DFT results

Ca4 Cu3 Sb8 in P$\bar{4}$m2; r²SCAN+rVV10; average Bader volume per Ca atom: 14.3 Å^3; average Bader volume per Cu atom: 15.8 Å^3; average Bader volume per Sb atom: 33.6 Å^3
Y3AuO in Cmcm; r2SCAN meta-GGA; average Bader volume per Y atom: 17.7 Å^3; average Bader volume per Au atom: 37.3 Å^3; average Bader volume per O atom: 14.2 Å^3
Co4 Mg1 Si6 in I$\bar{4}$2m; r2SCAN meta-GGA; average Bader volume per Mg atom: 5.6 Å^3; average Bader volume per Co atom: 13.8 Å^3; average Bader volume per Si atom: 13.8 Å^3
Br1 Cl3 K2 Pd1 in Amm2; r²SCAN+rVV10; average Bader volume per K atom: 20.5 Å^3; average Bader volume per Pd atom: 21.5 Å^3; average Bader volume per Br atom: 36.5 Å^3; average Bader volume per Cl atom: 30.8 Å^3
Na1 Np1 O6 Ra2 in Fm$\bar{3}$m; r2SCAN meta-GGA; average Bader volume per Na atom: 7.5 Å^3; average Bader volume per Ra atom: 27.1 Å^3; average Bader volume per Np atom: 12.7 Å^3; average Bader volume per O atom: 14.9 Å^3
C$_{24}$H$_{24}$MnN$_6$O$_4$ in P$\bar{1}$; r²SCAN+rVV10; average Bader volume per N atom: 13.7 Å^3; average Bader volume per H atom: 6.0 Å^3; average Bader volume per Mn atom: 10.1 Å^3; average Bader volume per C atom: 9.1 Å^3; average Bader volume per O atom: 15.0 Å^3
Ac2 Co1 O6 Sc1 in C2/m; r²SCAN+U; average Bader volume per Co atom: 7.1 Å^3; average Bader volume per Sc atom: 7.7 Å^3; average Bader volume per Ac atom: 19.9 Å^3; average Bader volume per O atom: 11.8 Å^3
KLiCo2Cl6 in C2/c; r²SCAN+U+rVV10; average Bader volume per K atom: 20.8 Å^3; average Bader volume per Li atom: 3.6 Å^3; average Bader volume per Co atom: 13.0 Å^3; average Bader volume per Cl atom: 31.6 Å^3
RbCeZnSe3 in Cmcm; r²SCAN+rVV10; average Bader volume per Rb atom: 28.6 Å^3; average Bader volume per Ce atom: 20.8 Å^3; average Bader volume per Zn atom: 14.8 Å^3; average Bader volume per Se atom: 38.3 Å^3
Bi2 Pa1 Rb2 S6 in C2/m; r²SCAN+rVV10; average Bader volume per Rb atom: 28.7 Å^3; average Bader volume per Bi atom: 22.1 Å^3; average Bader volume per Pa atom: 20.5 Å^3; average Bader volume per S atom: 33.2 Å^3
Ga1 Hf1 Ir2 in I4/mmm; r2SCAN meta-GGA; average Bader volume per Ir atom: 19.6 Å^3; average Bader volume per Hf atom: 11.4 Å^3; average Bader volume per Ga atom: 11.7 Å^3
As1 La4 P2 in Cmcm; r²SCAN+rVV10; average Bader volume per La atom: 25.9 Å^3; average Bader volume per As atom: 37.8 Å^3; average Bader volume per P atom: 31.9 Å^3
Pt2 Si3 Y2 in Cmcm; r2SCAN meta-GGA; average Bader volume per Y atom: 14.7 Å^3; average Bader volume per Pt atom: 21.8 Å^3; average Bader volume per Si atom: 17.6 Å^3
Br6 In1 K1 Pb1 in P$\bar{3}$1c; r²SCAN+rVV10; average Bader volume per K atom: 22.2 Å^3; average Bader volume per Pb atom: 25.7 Å^3; average Bader volume per In atom: 15.2 Å^3; average Bader volume per Br atom: 41.4 Å^3
As3 Hf2 Na1 O12 in R$\bar{3}$c; r2SCAN meta-GGA; average Bader volume per Na atom: 9.8 Å^3; average Bader volume per Hf atom: 9.9 Å^3; average Bader volume per As atom: 7.7 Å^3; average Bader volume per O atom: 17.7 Å^3
B2 Hf4 In1 Sn1 in P$\bar{6}$m2; r2SCAN meta-GGA; average Bader volume per Hf atom: 14.7 Å^3; average Bader volume per In atom: 29.8 Å^3; average Bader volume per Sn atom: 29.1 Å^3; average Bader volume per B atom: 16.4 Å^3
C$_{18}$H$_{10}$CrO$_5$ in P$\bar{1}$; r²SCAN+rVV10; average Bader volume per Cr atom: 9.0 Å^3; average Bader volume per H atom: 6.1 Å^3; average Bader volume per C atom: 10.0 Å^3; average Bader volume per O atom: 18.1 Å^3
B1 Cs1 Fe1 O11 P3 in Pnma; r²SCAN+U; average Bader volume per Cs atom: 37.0 Å^3; average Bader volume per Fe atom: 7.4 Å^3; average Bader volume per B atom: 1.1 Å^3; average Bader volume per P atom: 2.8 Å^3; average Bader volume per O atom: 15.8 Å^3
C$_5$H$_8$O$_5$Zn in P2$_1$/c; r²SCAN+rVV10; average Bader volume per Zn atom: 9.8 Å^3; average Bader volume per H atom: 5.3 Å^3; average Bader volume per C atom: 7.0 Å^3; average Bader volume per O atom: 15.7 Å^3
Cu3 F3 Mo1 O3 in R3; r2SCAN meta-GGA; average Bader volume per Cu atom: 12.2 Å^3; average Bader volume per Mo atom: 9.1 Å^3; average Bader volume per O atom: 11.8 Å^3; average Bader volume per F atom: 12.9 Å^3
Mn1 O13 Pb4 Sb3 in Cm; r²SCAN+U; average Bader volume per Pb atom: 21.1 Å^3; average Bader volume per Mn atom: 8.1 Å^3; average Bader volume per Sb atom: 9.0 Å^3; average Bader volume per O atom: 13.2 Å^3
Co1 Hf1 La1 in P4/nmm; r2SCAN meta-GGA; average Bader volume per La atom: 24.9 Å^3; average Bader volume per Hf atom: 17.0 Å^3; average Bader volume per Co atom: 23.3 Å^3
DyFeGe2O7 in C2/m; r²SCAN+U; average Bader volume per Dy atom: 13.9 Å^3; average Bader volume per Fe atom: 8.0 Å^3; average Bader volume per Ge atom: 7.5 Å^3; average Bader volume per O atom: 14.1 Å^3
MgNi2Sn2 in Pmmn; r2SCAN meta-GGA; average Bader volume per Mg atom: 5.8 Å^3; average Bader volume per Ni atom: 16.9 Å^3; average Bader volume per Sn atom: 23.2 Å^3
TaMoGa in I4mm; r2SCAN meta-GGA; average Bader volume per Ta atom: 15.7 Å^3; average Bader volume per Mo atom: 17.6 Å^3; average Bader volume per Ga atom: 15.2 Å^3
As1 Ba1 P1 Rh2 in Cmcm; r2SCAN meta-GGA; average Bader volume per Ba atom: 26.2 Å^3; average Bader volume per Rh atom: 17.6 Å^3; average Bader volume per As atom: 22.4 Å^3; average Bader volume per P atom: 19.6 Å^3
CrSbS3 in P21/m; r²SCAN+rVV10; average Bader volume per Cr atom: 10.2 Å^3; average Bader volume per Sb atom: 19.8 Å^3; average Bader volume per S atom: 25.4 Å^3
In1 Mn1 Ni1 Pt1 in F$\bar{4}$3m; r2SCAN meta-GGA; average Bader volume per Mn atom: 11.2 Å^3; average Bader volume per Ni atom: 13.5 Å^3; average Bader volume per Pt atom: 21.1 Å^3; average Bader volume per In atom: 14.8 Å^3
Co1 Cu1 Ga2 La1 in P4/nmm; r2SCAN meta-GGA; average Bader volume per La atom: 21.5 Å^3; average Bader volume per Co atom: 16.5 Å^3; average Bader volume per Cu atom: 16.4 Å^3; average Bader volume per Ga atom: 17.8 Å^3
C$_{16}$H$_{16}$ClNO$_2$S in P$\bar{1}$; r²SCAN+rVV10; average Bader volume per C atom: 10.6 Å^3; average Bader volume per H atom: 6.3 Å^3; average Bader volume per O atom: 18.0 Å^3; average Bader volume per N atom: 13.8 Å^3; average Bader volume per S atom: 6.9 Å^3; average Bader volume per Cl atom: 30.1 Å^3
Nb1 Ni1 Si2 Zr1 in C2/m; r2SCAN meta-GGA; average Bader volume per Zr atom: 14.4 Å^3; average Bader volume per Nb atom: 14.9 Å^3; average Bader volume per Ni atom: 13.4 Å^3; average Bader volume per Si atom: 16.3 Å^3
C26H26F6N8O6Si in P-1; r²SCAN+rVV10; average Bader volume per Si atom: 2.3 Å^3; average Bader volume per C atom: 9.8 Å^3; average Bader volume per O atom: 17.1 Å^3; average Bader volume per N atom: 12.2 Å^3; average Bader volume per H atom: 4.9 Å^3; average Bader volume per F atom: 14.4 Å^3